| formula | symmetry | case | functional | remark | result |
|---|---|---|---|---|---|
| normal Si-Si bond near the SiO2/Si0.25Ge0.75(001) interface (relaxed Si0.25Ge0.75) | - | 0.7 Å into the Si0.25Ge0.75 from interface 2, total charge 0, reaction: Si-Si + HF → Si-F + H-Si | HSE06 | one path at one site in one model; not checked against measurements | formation energy of the initial state from the neutral site and gas-phase HF 0.02 eV; apparent activation energy relative to the separated neutral site and gas-phase HF 1.86 eV; energy of the reaction-path end point relative to the neutral site and HF at infinite separation 0.07 eV |
| RuCl(CO)2* decomposition to Ru(CO)2* + Cl* on RuAl(110) | - | - | non-spin-polarized r2SCAN+rVV10//rev-vdW-DF2 | the same calculation in rev-vdW-DF2 missed its lab check; these minima needn't be the lowest | Ea (forward, from the last local minimum before the TS) 0.239 eV; transition-state energy relative to the local minimum just after it on the reaction path 0.493 eV |
| TiN/o-Hf0.5Zr0.5O2/TiN stack in short circuit ((001)-oriented Pca2_1 film, Ti-terminated (111) electrodes) | - | 8 cation planes thick, ordered alloy, rock-salt TiN strained to fit the film, abrupt single-domain model, polarization counted from cubic fluorite, with Ru in place of the metal of the electrode's first plane at its top interface, at the top electrode | TASK on r2SCAN+rVV10 geometries | the same calculation in r2SCAN+rVV10 missed its lab check; includes any change in the interface's bonding | Φn(P away from electrode) − Φn(P toward electrode) -1.43 eV |
| Dy2O3 | Ia-3 | Al on Dy's site, on the 8a site with 6 O neighbours at a mean 2.28 Å | r2SCAN with HSE06 band edges | a further charge may be stable | maximum stable charge state 1 e |
| bare a-Al2O3 | - | ligand transfer O* + COF2 → O-COF* + F*, which hands F to a top Al atom (originally bonded to 3 O), 1.11 nm² cell | HSE06-D3(BJ)//r2SCAN+rVV10 | not checked against measurements; a halogen has also taken the site of a surface O; one patch of a glass that a learned potential made | ΔE (separated reactants → product, best site) -3.09 eV |
| amorphous In-Ga-Zn-O (In:Ga:Zn = 5:1:3) | - | In atom (bonded to 5 O; 2.84 Å from the defect) at an O vacancy holding one H (charge +1; as H on metal; the missing O was bonded to 3 In and 1 Zn; nearest metals Zn at 1.9 Å, In at 2.1 Å, In at 2.2 Å, In at 2.8 Å and Zn at 3.0 Å) | r2SCAN | not checked against measurements; a learned potential made the glass; without the cell's charged background, about 0.2 eV higher per unit of positive charge; with the core hole its sign may differ | initial-state indium 1s core-electron binding energy minus its mean value in the film without defects 0.28 eV; initial-state In 1s core-level shift (CLS) from the same atom's binding energy in the pristine structure 0.21 eV |
| InAl7N8 | Cm, monoclinic | lithium on the indium site, an ordered alloy | r2SCAN | this charge state isn't settled | Q_Bader(Li), q = +3 0.87 e; Q_Bader(Li), q = -2 0.87 e |
| Cl_i in a-InGaZnO4 (quench rate 270 K/ps) | - | mean over sites | r2SCAN + transition-state theory | a learned potential made the glass; not checked against measurements; a lower hop is often missed; one hop doesn't show how mobile it is | log10 of the lowest-barrier hop rate per second, charge -1, Cl moving to another site, at 100 °C 0.3; log10 of the lowest-barrier hop rate per second, charge -1, Cl moving to another site, at 250 °C 3.8; log10 of the lowest-barrier hop rate per second, charge -1, Cl moving to another site, at 400 °C 5.8 |
| bixbyite indium oxide | - | carbon on the oxygen site paired with titanium on the indium site, in its lowest form at each charge | DD-r2SCAN | not checked against measurements | relaxation volume of the defect with charge +2, electron chemical potential at the VBM 0.2 Å3; relaxation volume for q = +2, EF at the CBM 11.6 Å3 |
| reaction Ru(Me-amd)2(CO)2* + H* → Ru(Me-amd)(CO)2* + HMe-amd* on Ru/Si-terminated CsCl-type RuSi(110) | - | HMe-amd: N,N'-dimethylacetamidine, Me-amd: N,N'-dimethylacetamidinate | harmonic transition-state theory on RPBE//rev-vdW-DF2 | the saddle is only one stage's, and another may be higher; the barrier may be far too high, as the path may not begin at the reactant's lowest pose; DFT didn't follow the whole path | common logarithm of the rate constant of the forward reaction in s⁻¹ per site, at 200 °C and unit coverages 13.0; common logarithm of the rate constant of the forward reaction in s⁻¹ per site, at 300 °C and unit coverages 13.1; common logarithm of the rate constant of the forward reaction in s⁻¹ per site, at 400 °C and unit coverages 13.1; base-10 logarithm of the per-site reverse rate constant in s⁻¹ at 300 °C and unit coverages -4.7 |
| amorphous In-Ga oxide (In:Ga = 1:2) | - | O atom (bonded to 2 In and 1 Ga at 1.90 to 2.10 Å), defect-free, quenched sample 5 | r2SCAN | such values missed their lab check; a learned potential made the glass | ¹⁷O quadrupolar coupling constant C_Q 2.18 MHz; ηQ 0.87 |
| intermediate in the aqueous oxidation of the Si-Si bond of Si(OH)F-Si on an edge of a ten-atom cage cut from silicon and capped with H, as on a (100) face (a cluster model of silicon) by H2O2 with NH3 | - | 3 further explicit waters, etchant at 1 mol/L, its parts already together, multistep oxidation; at this point: adduct | B3LYP-D4/C-PCM | - | Si–Si distance to the leaving group 2.375 Å |
| Pb-doped SrTiO3 perovskite (6 Pb replacing Sr per 8 f.u.) | - | one quasi-random cell, stress-free, space group P4mm, pseudocubic axes a ≤ b ≤ c | LDA | not checked against measurements; the cell is polar, so this may be a frozen ferroelectric's response; omits the quantum motion that keeps real SrTiO3 non-polar; includes local shifts around the defects | ionic polarization calculated from formal charges 40.6 μC cm⁻² |
| β-gallium oxide | C2/m, monoclinic | lithium on the gallium site paired with a hydrogen interstitial defect, on the Ga site with 4 O neighbours at a mean 1.84 Å, net spin 1 μB at charge 0 and 0 μB at charge -1 | r2SCAN | from an extrapolated curve; such barriers missed their lab check, and real ones can be far lower | Marcus barrier height for electron trapping at the defect with charge 0 0.68 eV |
| a-In-Ga-O (cation ratio In:Ga = 1:1) | - | O atom (neighbours In at 2.06 Å (which has 5 O), In at 2.06 Å (5 O), In at 2.11 Å (6 O); 2.77 Å from the defect) at an O vacancy (charge 0; the missing O was bonded to 3 In and 1 Ga; nearest metals Ga at 1.5 Å, In at 2.0 Å, In at 2.4 Å, In at 2.5 Å and Ga at 3.5 Å) | LAK with a full core hole on r2SCAN geometries | such values missed their lab check; a learned potential made the glass | shift in the O K-edge absorption threshold with respect to the same atom without the defect 0.00 eV; O K-edge NEXAFS centroid shift referenced to the same atom without the defect -0.04 eV |
| Ni | Fm-3m | in tension along [111], other stresses relaxed | PBEsol | past the first instability in PBEsol | lateral strain in the [1-10] direction at 30% elongation -3.3 % |